We ran r²SCAN on rhombohedral Sc<sub>3</sub>TiRu<sub>4</sub> in R-3m and found that its mean Sc Bader volume is 9.8 Å3, its mean Ti Bader volume is 9.8 Å3 and its mean Ru Bader volume is 21.7 Å3.